DFT results

* silanol-terminated SiO2 (α-cristobalite, (101) face) with 4.9 single ≡Si–OH sites per nm², C atom (in C4H11NSi; bonded to 2 H and Si) of the adsorbed product of the step O-SiMe2(NMe2)* + H → O-SiMe(NMe2)(CH2)* + H2 (earlier: SiMe2(NMe2)2 binds at O-H and loses NMe2 as HNMe2), coverage 0.61 per nm²: r²SCAN+rVV10 (remark: the product may have lower forms) C–H bond length 1.09 Å, C–Si bond length 1.83 Å, height above the topmost non-hydrogen atom of the adsorbate-free surface 2.7 Å